Calculated properties

When HfCl4 adsorbed on a full inhibitor layer of benzotriazole (bound by benzotriazole + OH* → C6H4N3* + H2O; 4.2 per nm²), less one molecule per cell, on a-HfO2 slab with 6.7 surface OH per nm² (simulation cell cross-section 1.19 nm²) is calculated with HSE06-D3(BJ)//r2SCAN+rVV10 (remark: not checked against measurements; it binds more strongly between the inhibitors; one patch of a glass that a learned potential made), the molecular adsorption energy, E(surface + molecule) − E(surface) − E(molecule) is -1.13 eV.
We ran optB88-vdW//r2SCAN+rVV10 on tricarbonyl(trimethylenemethane)ruthenium adsorbed on a full inhibitor layer of iodoethane (bound by EtI → C2H5* + I*; 1.7 per nm²), less one molecule per cell, on clean TiN(100) surface (simulation cell cross-section 1.78 nm²) (remark: not checked against measurements; a better pose may have been missed; its electronic state is in doubt) and found that its molecular adsorption energy, E(surface + molecule) − E(surface) − E(molecule) is -1.14 eV.